DFT results

When TaZrHfTe4Se2 (Cm) is calculated with DFT (LDA) (remark: doubtful: it includes the strain energy of another functional's geometry), the E_mix (ref. HfZrTaTe6 and HfZrTaSe6, both Cm) is -0.353 meV per atom.